Simulation summary

According to transition-state theory on r²SCAN+rVV10, the reaction [C2F3O2]* + MoO2Cl2 → Cl* + [C2F3O2]MoO2Cl at a full inhibitor layer of CF3COOH (bound by CF3COOH + OH* → C2O2F3* + H2O; 3.4 per nm²) on non-crystalline SiO₂ with 4.1 surface OH groups per square nanometer (1.45 nm² cell, gas at 10 Pa) (remark: not checked against measurements; one patch of a glass that a learned potential made; the slab has a lower form; with estimated vibrations) has a log10 of the pre-exponential factor for the reaction from the adsorbed state in s⁻¹ at 400 °C of 11.6 and a lg(k/s⁻¹) for the reaction starting from the adsorbed state, 400 °C of -1.3.